DFT results

1. the reaction HCN* → CH* + N* on Ir(111) precovered with 3.9 C per nm², 1.03 nm² cell: RPBE//rev-vdW-DF2 (remark: not checked against measurements; the search may have missed a lower arrangement of the layer) energy change of the surface reaction, each species adsorbed on its own -0.06 eV
2. amorphous InGaZnO4 generated with a cooling rate of 270 K/ps, Ga atom (bonded to 4 O; 2.61 Å from the defect) at interstitial H (charge -1; as H on metal; nearest metals Zn at 1.6 Å, Ga at 2.4 Å, Ga at 2.6 Å, Zn at 3.3 Å and Zn at 3.4 Å): r²SCAN (remark: such values missed their lab check; a learned potential made the glass; usually not the lowest form at this charge; includes a lasting rearrangement of the glass) quadrupole interaction constant C_Q of the ⁷¹Ga nucleus -24.6 MHz, quadrupolar asymmetry 0.56